First-principles data

formula; space group; case; method; remark; result
BeCsBrCl₂; No. 9; +1.2% uniaxial strain along [100]; PET-OMat-S (machine-learned potential); -; "energy relative to the unstrained cell 0.233 meV/atom; uniaxial stress, positive in tension 0.170 GPa"
BeZn2STeSe; C2; -; RS-DDH; -; calculated smallest direct gap 2.713 eV
CdRbPO₄; No. 82; -; r2SCAN; -; calculated band gap 3.78 eV
WZnAl2; I-4m2; at 15 GPa; HISS; -; lowest optical phonon at the zone centre (negative if imaginary) 165.5 cm⁻¹
Zn₂Pd₂SrBa; No. 164; -; HSE06; -; bulk modulus 45 GPa
Al₄CuIr₂; No. 166; +0.75% shear strain between [1-100] and [11-20]; HSE06; -; calculated band gap 0.00 eV
ZrLi₄S₄; No. 121; -; r2SCAN; -; "lowest optical phonon at the zone centre (negative if imaginary) 119.1 cm⁻¹; mean electronic relative permittivity 3.737; long-wavelength refractive index (mean over directions) 1.933; birefringence (extraordinary less ordinary index) -0.013"
BiAg₅F₈; No. 12; on the lattice of Ag5InF8; M06-SX; -; calculated band gap 3.59 eV
Fe₃S₄; No. 227; -; PBEsol+SOC; doubtful; "density of states within about 0.4 eV of the Fermi level 0.950 states/eV per atom; largest spin moment on one atom 1.441 μB; largest orbital moment on one atom, in size 0.058 μB"
Ni₃CoFe₂; No. 10; -; LDA; -; volume 10.3 Å³ per atom
W2NiAl3; R-3m; -1.5% uniaxial strain along [0001]; PBEsol; -; calculated band gap 0.00 eV
Sn₂CdPbTe₄; No. 12; -; r2SCAN; -; volume 32.0 Å³ per atom
RuMnSrP₂; No. 119; -; r2SCAN; "not the ground state; doubtful: it relaxed to a cell whose proportions differ from the given one's by over 8%"; bulk modulus 85 GPa
CaRuZn; Imma; -; r2SCAN+SOC; -; density of states within about 0.2 eV of the Fermi level 0.539 states/eV per atom
Hg₃BeS₂Te₂; No. 160; -; r2SCAN; -; lowest optical phonon at the zone centre (negative if imaginary) 10.89 cm⁻¹
RuCo₃GeSi₃; No. 146; -; HSE06; -; calculated band gap 0.00 eV
AgGaSe2O8; C2/m; -; PET-MAD-S 1.6 (machine-learned potential); -; "shear modulus (Hill average) 28.25 GPa; Young's modulus (Hill average) 71.65 GPa; Poisson's ratio (Hill average) 0.268; longitudinal speed of sound in a polycrystal 4.308 km/s; transverse speed of sound in a polycrystal 2.424 km/s; elastic Debye temperature 338.5 K"
PdCu3; I4/mmm; -; r2SCAN; -; "resistivity times mean free path, ρλ (in the basal plane) 9.220 10⁻¹⁶ Ω m²; resistivity times mean free path, ρλ (along c) 7.801 10⁻¹⁶ Ω m²"
MoWSe₃Te; No. 156; -; optB86b-vdW; -; energy of formation -0.49 eV per atom
SnCaTe₂; No. 123; -1.5% biaxial strain in the (001) plane; r2SCAN; -; strain normal to the (001) plane 0.308 %
ScZn2SbO6; R3; +1.2% uniaxial strain along [0001]; r2SCAN; -; mean transverse strain -0.303 %
Ba2Sr2O3; Cmm2; -; vdW-DF-C09; -; energy of formation -2.39 eV per atom
Sc₃C; No. 167; -; SevenNet-0 (machine-learned potential); -; volume 19.8 Å³ per atom
GaCuPdBa; No. 160; -; PET-OMAD-S (machine-learned potential); -; "elastic constant C44 8.70 GPa; Poisson's ratio (Hill average) 0.354; longitudinal speed of sound in a polycrystal 3.331 km/s; transverse speed of sound in a polycrystal 1.581 km/s; elastic Debye temperature 187.2 K"
WScMg₂SO₅; No. 1; -; PBEsol; -; "density of states within about 0.4 eV of the Fermi level 0.445 states/eV per atom; shear modulus (Hill average) 56.50 GPa; Young's modulus (Hill average) 149.6 GPa; highest zone-centre vibration of the computed cell 708.5 cm⁻¹; energy of mixing from Mg2ScWO6 and Mg2ScWS6 in the R3 structure 70.39 meV/atom; Poisson's ratio (Hill average) 0.324"
W₅TiSb₂; No. 115; -; r2SCAN; -; "density 15.13 g/cm³; mean distance to the nearest neighbour 2.614 Å; lattice constant a 5.127 Å; lattice constant c 5.056 Å; mean distance from the W site to its 14 nearest neighbours 2.965 Å"
Pt5Li; C2/m; -; HSE06; -; calculated band gap 0.00 eV
AgRbBr₂; No. 129; -; PBEsol+D3(BJ); without LO-TO splitting; top optical phonon 188 cm⁻¹
PdSeO₃; No. 11; -; r2SCAN+rVV10; without LO-TO splitting; top optical phonon 780 cm⁻¹
Li2NaZnF6; I4/m; -; PBEsol; -; volume 12.1 Å³ per atom
PbCs₂H₄; No. 139; -; vdW-DF2; without LO-TO splitting; top optical phonon 832 cm⁻¹
Cd4SnGeO8; C2/m; +0.5% biaxial strain in the (010) plane; HSE06; -; "longest distance from Ge to its first shell of neighbours 2.007 Å; strain normal to the (010) plane -0.560 %"